manganese tin iodide (MnSn2I6) (space group #162), (0001) surface plane by the study of adsorption in HSE06+D4 (starting from r2SCAN's structures) => adsorption energy of CO by HSE06+D4 -0.09 eV
Ag2C6H3O4SBr·H2O(010) slab (space group #14) by the study of adsorption in HSE06+D4 (starting from r2SCAN+rVV10's structures) => adsorption energy of CO by HSE06+D4 -0.45 eV
calcium iron fluoride (CaFeF5) (space group #14), (10-2) surface plane by the study of adsorption in HSE06+D4 (starting from r2SCAN's structures) => adsorption energy of CO by HSE06+D4 -0.46 eV
ordered Mg0.5Zn0.5Se(100) slab (space group #31), slab: large by the study of adsorption in HSE06+D4 (starting from r2SCAN's structures) => adsorption energy of CO by HSE06+D4 -0.55 eV
InVCl3 (space group R-3), (0001) surface by the study of adsorption in HSE06+D4 (starting from r2SCAN+rVV10's structures) => adsorption energy of CO by HSE06+D4 -0.15 eV
barium zinc vanadium fluoride (BaZnVF7) (space group #14), (100) surface plane by the study of adsorption in HSE06+D4 (starting from r2SCAN+rVV10's structures) => adsorption energy of CO by HSE06+D4 -0.33 eV
Ga3AlSb4 (space group P-43m), (100) surface by the study of adsorption in HSE06+D4 (starting from r2SCAN's structures) => adsorption energy of CO by HSE06+D4 -0.25 eV
ordered Mg0.25Zn0.75O(230) slab (space group #31), slab: large by the study of adsorption in HSE06+D4 (starting from r2SCAN's structures) => adsorption energy of CO by HSE06+D4 -0.51 eV
Y6Pd2C (space group P21/c), (011) surface by the study of adsorption in HSE06+D4 (starting from r2SCAN's structures) => adsorption energy of CO by HSE06+D4 -2.84 eV
Ag2HgSnTe3S (space group Cm), (010) surface by the study of adsorption in HSE06+D4 (starting from r2SCAN's structures) => adsorption energy of CO by HSE06+D4 -0.32 eV
cesium silver fluoride (Cs3Ag2F6) (space group #139), (001) surface plane by the study of adsorption in HSE06+D4 (starting from r2SCAN+rVV10's structures) => adsorption energy of CO by HSE06+D4 -0.14 eV
silver manganese fluoride (Ag3MnF7) (space group #8), (010) surface plane by the study of adsorption in HSE06+D4 (starting from r2SCAN+rVV10's structures) => adsorption energy of CO by HSE06+D4 -1.13 eV
Hg4GeS6(010) slab (space group #9) by the study of adsorption in HSE06+D4 (starting from r2SCAN's structures) => adsorption energy of CO by HSE06+D4 -0.21 eV
sodium gallium telluride (NaGaTe2) (space group #140), (110) surface plane by the study of adsorption in HSE06+D4 (starting from r2SCAN's structures) => adsorption energy of CO by HSE06+D4 -0.34 eV
chalcopyrite MgSnP2(110) slab by the study of adsorption in HSE06+D4 (starting from r2SCAN+rVV10's structures) => adsorption energy of CO by HSE06+D4 -0.76 eV
Li2MgCdP2 (space group P-4m2), (100) surface by the study of adsorption in HSE06+D4 (starting from r2SCAN+rVV10's structures) => adsorption energy of CO by HSE06+D4 -0.41 eV
Cu4S3I (space group P3m1), (0001) surface, slab: large by the study of adsorption in HSE06+D4 (starting from r2SCAN+rVV10's structures) => adsorption energy of CO by HSE06+D4 -0.72 eV
bismuth scandium selenide (BiScSe3) (space group #11), (10-1) surface plane by the study of adsorption in HSE06+D4 (starting from r2SCAN+rVV10's structures) => adsorption energy of CO by HSE06+D4 -0.66 eV
sodium praseodymium telluride (NaPrTe2) (space group #227), (100) surface plane by the study of adsorption in HSE06+D4 (starting from r2SCAN+rVV10's structures) => adsorption energy of CO by HSE06+D4 -0.50 eV
SiTeS(100) slab (space group #14) by the study of adsorption in HSE06+D4 (starting from r2SCAN+rVV10's structures) => adsorption energy of CO by HSE06+D4 -0.12 eV
molybdenum aluminum germanide (MoAlGe) (space group #22), (311) surface plane by the study of adsorption in HSE06+D4 (starting from r2SCAN's structures) (remark: on one of two sides that nearly tie) => adsorption energy of CO by HSE06+D4 -2.45 eV
strontium lanthanum selenide (SrLa2Se4) (space group #122), (100) surface plane by the study of adsorption in HSE06+D4 (starting from r2SCAN+rVV10's structures) => adsorption energy of CO by HSE06+D4 -0.50 eV
calcium titanium platinum phosphide (Ca2TiPt7P3) (space group #119), (001) surface plane, slab: large by the study of adsorption in HSE06+D4 (starting from r2SCAN's structures) => adsorption energy of CO by HSE06+D4 -1.596 eV
chalcopyrite lithium indium telluride(110) slab by the study of adsorption in HSE06+D4 (starting from r2SCAN+rVV10's structures) => adsorption energy of CO by HSE06+D4 -0.37 eV